Ag3Ni2 (I4/mmm, tetragonal) | r2SCAN | bulk modulus: 127 GPa